Calculated properties

Q: What does GGA-PBE give for AlYSe3 in Pm-3m, No. 221 (at a pressure of 2.5 GPa)?
A: The average DOS within approximately ±0.2 eV of the Fermi level is 0.210 states/eV per atom.

Q: What does r2SCAN meta-GGA give for Sn2CGe in P3m1, No. 156 (+1% [0001] uniaxial strain)?
A: The average DOS within approximately ±0.2 eV of the Fermi level is 0.200 states/eV per atom and the average electron speed at the Fermi level is 3.978 10⁵ m/s.

Q: What does GGA-PBEsol give for B2 AlRu (+1.5% (111) biaxial strain)?
A: The average DOS within approximately ±0.2 eV of the Fermi level is 0.802 states/eV per atom, the average electron speed at the Fermi level is 5.514 10⁵ m/s, the E(ε) − E(0) is 7.880 meV per atom and the mean biaxial stress (tension positive) is 6.404 GPa.

Q: What does GGA-PBEsol give for CrGaP in P-62m, No. 189 (ε = +1.6% along [1-100], all other strain components zero)?
A: The average DOS within approximately ±0.2 eV of the Fermi level is 0.788 states/eV per atom, the spin polarization ratio near the Fermi energy is -2.94 %, the maximum local spin moment is 0.758 μB, the E(ε) − E(0) is 1.847 meV per atom and the uniaxial stress (tension positive) is 2.827 GPa.

Q: What does DFT-LDA give for MoTaS3Se in P3m1, No. 156?
A: The average DOS within approximately ±0.2 eV of the Fermi level is 0.437 states/eV per atom.

Q: What does GGA-PBE give for C15 ZrZn2 in Fd-3m?
A: The average DOS within approximately ±0.2 eV of the Fermi level is 1.271 states/eV per atom.

Q: What does r2SCAN meta-GGA give for FeSb in P63/mmc, No. 194?
A: The average DOS within approximately ±0.2 eV of the Fermi level is 1.124 states/eV per atom, the average electron speed at the Fermi level is 2.483 10⁵ m/s, the spin polarization ratio near the Fermi energy is -57.53 % and the maximum local spin moment is 2.192 μB.

Task: estimate the GGA-PBEsol result for Zn5V4 in I4/mmm, No. 139 (+1.6% (001) biaxial strain).
Answer: average DOS within approximately ±0.2 eV of the Fermi level 0.645 states/eV per atom, E(ε) − E(0) 1.847 meV per atom and mean biaxial stress (tension positive) 2.039 GPa

Task: estimate the GGA-PBEsol result for CrTa2CN2 in Imm2.
Answer: average DOS within approximately ±0.2 eV of the Fermi level 0.397 states/eV per atom, spin polarization ratio near the Fermi energy -0.06 % and maximum local spin moment 1.533 μB

Q: What does GGA-PBE give for NiTa3Si4 in Pm, No. 6?
A: The average DOS within approximately ±0.2 eV of the Fermi level is 0.449 states/eV per atom.

Q: What does GGA-PBE give for Si2GeSn in P3m1, No. 156 (-0.8% [11-20] uniaxial strain)?
A: The average DOS within approximately ±0.2 eV of the Fermi level is 0.052 states/eV per atom, the E(ε) − E(0) is 0.566 meV per atom and the uniaxial stress (tension positive) is -0.872 GPa.

Task: estimate the GGA-PBE result for NbTaN in P3m1, No. 156 (+0.5% [0001] uniaxial strain).
Answer: average DOS within approximately ±0.2 eV of the Fermi level 0.406 states/eV per atom, average electron speed at the Fermi level 6.161 10⁵ m/s, E(ε) − E(0) 0.280 meV per atom and uniaxial stress (tension positive) 1.355 GPa

Task: estimate the PW91 result for bcc Tc.
Answer: average DOS within approximately ±0.2 eV of the Fermi level 1.465 states/eV per atom, average electron speed at the Fermi level 5.630 10⁵ m/s and energy relative to fcc 192.4 meV per atom

Task: estimate the GGA-PBE result for VCu2Ge in P4/mmm.
Answer: average DOS within approximately ±0.2 eV of the Fermi level 0.557 states/eV per atom and average electron speed at the Fermi level 3.148 10⁵ m/s

Q: What does revPBE give for TaTiBa2O6 in P4/mmm, No. 123?
A: The average DOS within approximately ±0.2 eV of the Fermi level is 0.237 states/eV per atom.

Task: estimate the GGA-PBEsol result for TaWRu2 in Pmmm.
Answer: average DOS within approximately ±0.2 eV of the Fermi level 1.064 states/eV per atom and average electron speed at the Fermi level 4.240 10⁵ m/s